Simulation summary

- half-Heusler NiHfSi, -2.25% biaxial strain parallel to (001), zero out-of-plane strain: PW91 (remark: without LO-TO splitting) highest zone-center phonon frequency 332 cm⁻¹
- cubic PbTiO3 (Pm-3m), at 12 GPa: PBE (remark: without LO-TO splitting) highest zone-center phonon frequency 527 cm⁻¹ [measured: PbTiO3 (tetragonal, P4mm) at ambient pressure: highest zone-centre phonon 794 cm⁻¹ (single crystal, A1(LO3) mode, Raman)]
- δ-HfN, same cell size and shape as ScN: PBEsol (remark: without LO-TO splitting) highest zone-center phonon frequency 524 cm⁻¹
- MoSe2, sheet, +1% in-plane biaxial strain: LDA (remark: without LO-TO splitting) highest zone-center phonon frequency 359 cm⁻¹
- Zn3CdTe4 (P3m1, no. 156): PBEsol (remark: without LO-TO splitting) highest zone-center phonon frequency 193 cm⁻¹
- cubic CsPbF3 (Pm-3m), +1% biaxial strain in the (001) plane: PBE (remark: doubtful; without LO-TO splitting) highest zone-center phonon frequency 136 cm⁻¹
- NiGe (Pm-3m): PBE (remark: without LO-TO splitting) highest zone-center phonon frequency 135 cm⁻¹
- ReTe2, sheet: RPBE (remark: without LO-TO splitting) highest zone-center phonon frequency 217 cm⁻¹
- Ba3Ca3InBiO2 (P-4m2): PBE (remark: without LO-TO splitting) highest zone-center phonon frequency 345 cm⁻¹
- CdZnTe2 (P3m1), +1.5% uniaxial strain along [11-20]: bond-order (force field) (remark: without LO-TO splitting) highest zone-center phonon frequency 224 cm⁻¹
- Mn2V (P63/mmc, no. 194): SevenNet-l3i5 (machine-learned potential) (remark: without LO-TO splitting) highest zone-center phonon frequency 417 cm⁻¹
- InTe (Fm-3m), at 2 GPa: PBE+D3 (remark: without LO-TO splitting) highest zone-center phonon frequency 92 cm⁻¹
- ferroelectric NaNO2, ε_[001] = +0.8%, uniaxial: BLYP+D3(BJ) (remark: without LO-TO splitting) highest zone-center phonon frequency 1262 cm⁻¹ [measured: unstrained NaNO2 (ferroelectric, Imm2): highest zone-centre phonon 1320 cm⁻¹ (298 K, A1 internal mode nu1, only TO modes listed)]
- BiAuPd2 (Fm-3m, no. 225): PET-OMAD-S (machine-learned potential) (remark: without LO-TO splitting) highest zone-center phonon frequency 137 cm⁻¹
- ZrHfO4 (P-4m2, no. 115), under 6 GPa: vdW-DF (remark: without LO-TO splitting) highest zone-center phonon frequency 652 cm⁻¹
- CdAs2O6 (P-31m): PBEsol (remark: without LO-TO splitting) highest zone-center phonon frequency 723 cm⁻¹